Simulation summary

reaction Ir(EtCp)(chd)* → Ir(cyclo[C(CHCH3)CHCHCHCH])(chd)* + H* on Ir(211) precovered with 7.7 NH per nm², 1.82 nm² cell, chd: 1,3-cyclohexadiene | harmonic transition-state theory on rev-vdW-DF2 (remark: this method missed its lab check on clean surfaces' barriers; may be too fast, as any rise to the separated fragments isn't counted) | log10 γ (reaction probability per gas-phase collision with the surface, no blocking by the layer, 300 °C): 0.0
dissociation of adsorbed H2O into adsorbed OH and H on Rh(211) with 1.7 preadsorbed Cp ligands per nm², 1.78 nm² cell | harmonic transition-state theory on rev-vdW-DF2 (remark: this method missed its lab check on clean surfaces' barriers; the search may have missed a lower arrangement of the layer; any barrier to entering the layer is left out) | log10 γ (reaction probability per gas-phase collision with the surface, no blocking by the layer, 300 °C): -2.4
MoO2Br2* → MoO2Br* + Br* on Mo(110) already carrying 14.3 × 10¹⁴ Al adatoms/cm², 1.12 nm² cell | harmonic transition-state theory on optB88-vdW//rev-vdW-DF2 (remark: the same calculation in rev-vdW-DF2 missed its lab check on clean surfaces' barriers; may be too fast, as any rise to the separated fragments isn't counted) | reactive sticking coefficient at 300 °C (log10): 0.0
conversion of surface-bound CH3OH to surface-bound CH3O and one H adatom on Ru(0001) with acac preadsorbed at an areal density of 2.5 nm⁻², 1.59 nm² cell, acac: acetylacetonate | harmonic transition-state theory on r2SCAN+rVV10//rev-vdW-DF2 (remark: the same calculation in rev-vdW-DF2 missed its lab check on clean surfaces' barriers; any barrier to entering the layer is left out) | log10 γ (reaction probability per gas-phase collision with the surface, no blocking by the layer, 300 °C): -0.4
reaction MoH2Cp2* → MoHCp2* + H* on Si-terminated tetragonal MoSi2(112) precovered with 4.8 CH3 per nm², 1.65 nm² cell | harmonic transition-state theory on RPBE//rev-vdW-DF2 (remark: the surface itself rearranges; the layer rearranges into a higher form than its reference, and a lower one may exist; may be too fast, as any rise to the separated fragments isn't counted) | log10 γ (reaction probability per gas-phase collision with the surface, no blocking by the layer, 300 °C): -30.4
oxygen transfer to the surface (WOCl4* → WCl4* + O*) on tetragonal WSi2(112) with Si termination and an initial O adatom density of 12.1 nm⁻², 1.24 nm² cell | harmonic transition-state theory on rev-vdW-DF2 (remark: this method missed its lab check on clean surfaces' barriers; the barrier may be far too high, as the path may not begin at the reactant's lowest pose; the surface itself rearranges; the layer rearranges into a higher form than its reference, and a lower one may exist; may include a further rebuilding of the surface; may be too fast, as any rise to the separated fragments isn't counted) | log10 γ (reaction probability per gas-phase collision with the surface, no blocking by the layer, 300 °C): -14.1
SiH4(ad) → SiH3(ad) + H(ad) on Ni/Si-terminated NiSi(111) precovered with 6.9 × 10¹⁴ Cl atoms/cm², 1.16 nm² cell | harmonic transition-state theory on rev-vdW-DF2 (remark: this method missed its lab check on clean surfaces' barriers; any barrier to entering the layer is left out) | log10 γ (reaction probability per gas-phase collision with the surface, no blocking by the layer, 300 °C): -3.7